Computed values

We ran HSE06 ΔSCF on r2SCAN geometries on a Nb-for-W substitution adjacent to the W vacancy in 2H-tungsten disulfide (2H polytype, at the measured lattice, charge -1, atom: Nb with 6 S at 2.40 to 2.47 Å and 1 W at 3.04 Å, part of the defect) (remark: such values missed their lab check, which had only other elements) and found that its ΔE_B(Nb 3d) relative to Nb_W (q = -1) is 0.41 eV.
When a Ga-for-Zr substitution adjacent to a Nb-for-Zr substitution in monoclinic zirconia in P21/c, No. 14 (charge 0, atom: Nb with 7 O at 1.93 to 2.33 Å, part of the defect) is calculated with HSE06 ΔSCF on r2SCAN geometries (remark: such values missed their lab check, which had only other elements), the ΔE_B(Nb 3d) relative to Nb_Zr (q = +1) is -0.41 eV.